Simulation summary

crystal & symmetry & case & functional & result \\
\hline
SnCrRbSe$_{4}$ & Pm & neutral Se vacancy (V$_{\mathrm{Se}}$) (site 3 of 4), 28-atom cell & HSE06 & calculated max. energy gap near E$_{F}$ 0.542 eV; calculated ε(lowest unoccupied) − ε(highest occupied) 0.542 eV; total magnetic moment per cell 12 Bohr magnetons; max. atomic spin moment m$_{s}$ 3.236 Bohr magnetons \\
TiAg$_{4}$Se$_{4}$ & I$\bar{4}$2m & - & r2SCAN+D3(BJ) & calculated max. energy gap near E$_{F}$ 1.305 eV; calculated ε(lowest unoccupied) − ε(highest occupied) 1.305 eV \\
trigonal Rb$_{2}$KAt$_{3}$ & P$\bar{3}$m1 & - & DD-RSH-CAM & calculated max. energy gap near E$_{F}$ 5.411 eV; calculated ε(lowest unoccupied) − ε(highest occupied) 5.411 eV \\
HfIn$_{2}$SiO$_{7}$ & Cm & - & r2SCAN & calculated max. energy gap near E$_{F}$ 3.356 eV; calculated ε(lowest unoccupied) − ε(highest occupied) 3.356 eV \\